Simulation summary

RbAlSe2O8 (space group P-3m1, #164), external pressure of 8 GPa by PBEsol => calculated band-gap energy 3.13 eV
V8W (space group I4/mmm, #139) by PBEsol => bulk elastic modulus 209 GPa
AgCuAu2Sn2 (space group Immm, #71), under uniaxial strain of -1% in the [100] direction by PBEsol => calculated band-gap energy 0.00 eV
NaAuS2 (space group Cmcm, #63) by PBEsol => cell volume per atom 25.6 Å^3/atom
MnFeCo2Ni6 (space group P2_1/m, #11) by HISS => calculated band-gap energy 0.00 eV
BiNbO4 (space group C2/c, #15) by HSE06 => calculated band-gap energy 3.73 eV; vs measured: BiNbO4 (phase not stated): band gap 3.5 eV
Ca2CdPBi (space group Cmc2_1, #36) by MACE-MPA-0 (machine-learned potential) => min. optical phonon freq. at Γ (imag. as negative) 42.78 cm^-1
CoCu3C6N6 (space group P-31m), on the lattice of CoAg3C6N6 by PBEsol (remark: doubtful: two programs disagree under PBEsol) => hole effective mass m_h* harmonically averaged over directions 1.994 mₑ
Au3TaTe4 (space group P-42m, #111) by r²SCAN+rVV10 => DOS within ~0.2 eV of E_F 0.085 states/eV per atom
Li4SiGeS6 (space group Cm), +1.5% biaxial strain in the (001) plane by HSE06 => cell volume per atom 20.1 Å^3/atom
B6NP5 (space group Pmm2) by HSE06 => calculated direct band gap 1.745 eV
Cd2SnCuSe4 (space group Imm2, #44) by HSE06 => calculated band-gap energy 0.00 eV
U4B3C5 (space group Pmm2, #25) by rVV10+SOC => DOS within ~0.4 eV of E_F 1.326 states/eV per atom
NbZrSe2Te2 (space group C2/m) by rVV10 => DOS within ~0.2 eV of E_F 0.534 states/eV per atom
Fe2Co2Pd4As3P (space group Fmm2, #42), under +1.2% shear between [010] and [001] by PBEsol => DOS within ~0.4 eV of E_F 0.845 states/eV per atom, strain energy 0.171 meV atom⁻¹, shear stress component 0.357 GPa
RbTlAu2I4 (space group I222, #23) by LDA (remark: doubtful) => electron band mass 0.64 mₑ